YSO in Cmce, (110)-oriented surface, 10.2 Å thick film by LDA -> valence band maximum below the vacuum level 4.40 eV